α-cristobalite SiO₂(101) surface with 4.9 Si-CH₃ groups per nm², etch step (*O)3Si(CH3) + HCl(g) → (*O)2SiCl(CH3) + *OH (HCl breaking the Si-O back bond), 1.63 nm² slab model; r2SCAN+rVV10 (remark: so low a frequency is only rough); lower bound on the transition state's imaginary frequency 86 cm-1
TiO₂(101) (anatase), bare, reaction Ti(NMe2)3* → Ti(NMe2)2* + NMe2* (further dissociation; following Ti(NMe2)4 → Ti(NMe2)3* + NMe2*; the grafted Ti is bonded to three O of the surface), lateral cell size 1.16 nm²; r2SCAN+rVV10 (remark: so low a frequency is only rough); lower bound on the transition state's imaginary frequency 70 cm-1